We ran PET-OMat-S (machine-learned potential) on orthorhombic HfZr₂N (space group No. 71) (+1.5% (001) biaxial strain) and found that its V/N is 18.5 Å3/atom. When monoclinic Ag₂Sb₂MnSe₆ (space group No. 12) (lattice fixed to that of Ag₂Sb₂MnS₆) is calculated with DFT (PBEsol), the N(E) within ~0.4 eV of E_F is 0.355 states/eV per atom, the near-E_F spin polarization is 23.24 %, the Hill-averaged shear modulus G_H is 26.89 GPa, the Young's modulus (Voigt–Reuss–Hill average) is 73.65 GPa, the maximum spin magnetic moment on a single atom is 3.229 Bohr magnetons and the Poisson's ratio (Voigt–Reuss–Hill average) is 0.369. When Sc3AlN4 (space group R-3m) is calculated with SevenNet-0 (machine-learned potential), the V/N is 10.7 Å3/atom. We ran DFT (PBEsol) on triclinic Y₃CuS₆ (space group No. 2) (remark: doubtful: the gap is so narrow that the bands may be crossed or inverted) and found that its theoretical lowest direct bandgap is 0.264 eV.